Calculated properties

amorphous InGaZnO_x (In/Ga/Zn molar ratio 1/1/2), O atom (neighbours Ga at 1.82 Å (which has 4 O), Ga at 1.86 Å (3 O), Zn at 1.97 Å (4 O); 3.42 Å from the defect) at an O vacancy with one H 2.2 Å away (charge 0; as H on metal; the missing O was bonded to 2 Ga and 1 Zn; the metals nearest to the vacant site are Ga at 1.9 Å, Zn at 2.5 Å, Ga at 2.7 Å, Zn at 3.1 Å and Zn at 3.2 Å)
functional: r2SCAN meta-GGA
remark: not checked against measurements; a learned potential made the glass; this form is never the stable one in HSE06
contact hyperfine parameter for O-17: -69.7 MHz
smallest-magnitude ¹⁷O A-tensor principal component: -57.0 MHz
¹⁷O hyperfine coupling Ayy (intermediate-magnitude principal value): -57.4 MHz
¹⁷O hyperfine coupling Azz (largest-magnitude principal value): -94.8 MHz

amorphous In-Ga oxide (In:Ga = 1:5), O atom (neighbours Ga at 1.92 Å (which has 3 O), In at 2.13 Å (6 O); H at 0.982 Å; 0.98 Å from the defect) at an O vacancy with one H 3.1 Å away (charge 0; as a hydroxyl; the missing O was bonded to 1 In and 2 Ga; the metals nearest to the vacant site are Ga at 1.5 Å, Ga at 1.5 Å, Ga at 3.0 Å, In at 3.0 Å and In at 3.4 Å)
functional: LAK on r²SCAN geometries
remark: not checked against measurements; a learned potential made the glass; this form is never the stable one in HSE06
contact hyperfine parameter for O-17: -52.5 MHz
smallest-magnitude ¹⁷O A-tensor principal component: -38.8 MHz
¹⁷O hyperfine coupling Ayy (intermediate-magnitude principal value): -39.2 MHz
¹⁷O hyperfine coupling Azz (largest-magnitude principal value): -79.7 MHz

Ga-Zn-O in the amorphous phase (Ga:Zn at. ratio 1:1), O atom (neighbours Ga at 1.79 Å (which has 4 O), Zn at 1.96 Å (4 O), Zn at 1.98 Å (3 O); 2.68 Å from the defect) at an O vacancy holding one H (charge 0; as H on metal; the missing O was bonded to 1 Ga and 3 Zn; nearest metals Zn at 1.9 Å, Zn at 2.1 Å, Ga at 2.1 Å, Zn at 3.0 Å and Ga at 3.3 Å)
functional: HSE06 on r²SCAN geometries
remark: not checked against measurements; a learned potential made the glass; the structure isn't a minimum in HSE06; it may ionize in a larger cell; this form is never the stable one in HSE06
contact hyperfine parameter for O-17: -44.2 MHz
smallest-magnitude ¹⁷O A-tensor principal component: -39.4 MHz
¹⁷O hyperfine coupling Ayy (intermediate-magnitude principal value): -40.1 MHz
¹⁷O hyperfine coupling Azz (largest-magnitude principal value): -53.0 MHz

Ga-Zn-O in the amorphous phase (Ga:Zn at. ratio 2:1), O atom (neighbours Ga at 1.88 Å (which has 3 O), Ga at 1.90 Å (5 O), Zn at 2.04 Å (5 O); 3.01 Å from the defect) at an O vacancy (charge +1; the missing O was bonded to 2 Ga and 1 Zn; nearest metals Ga at 1.9 Å, Zn at 2.2 Å, Ga at 2.7 Å, Ga at 3.1 Å and Ga at 3.3 Å)
functional: LAK on r²SCAN geometries
remark: not checked against measurements; a learned potential made the glass; this form is never the stable one in HSE06
contact hyperfine parameter for O-17: -48.2 MHz
smallest-magnitude ¹⁷O A-tensor principal component: -36.8 MHz
¹⁷O hyperfine coupling Ayy (intermediate-magnitude principal value): -37.0 MHz
¹⁷O hyperfine coupling Azz (largest-magnitude principal value): -70.9 MHz